Simulation summary

Formula  Space group  Method  ∂E_g/∂p [meV/GPa]  Calculated band gap volume deformation potential [eV]  Bulk modulus B [GPa]
tetragonal Bi1 Cl12 Cs4 Sb1  I41/amd, tetragonal  r2SCAN+rVV10  -55.8  0.82  14.7